DFT results

compound, space group, system, method, remark, result, observed
Pb5Se3Te2, R-3m, -, MS2, doubtful: it includes the strain energy of another functional's geometry, formation enthalpy -0.46 eV atom⁻¹, -
TiSiO4, I41/a, +3% uniaxial strain along [110], PBEsol, -, E(ε) − E(0) 6.142 meV atom⁻¹; tension-positive uniaxial stress 7.510 GPa, -
SiC, P3m1, +2.25% shear strain between [11-20] and [0001], HSE06, -, calculated energy gap 2.51 eV, "unstrained SiC (phase not stated): band gap 2.86 eV (298 K, one of two polymorphs)"
MgAlInSiO6, R3, -, MACE-MPA-0 (machine-learned potential), -, VRH shear modulus G 95.67 GPa; Young's modulus (Voigt–Reuss–Hill average) 242.9 GPa; elastic stiffness c11 353.6 GPa; elastic stiffness c12 132.0 GPa; elastic stiffness c13 81.39 GPa; elastic stiffness c33 297.7 GPa, -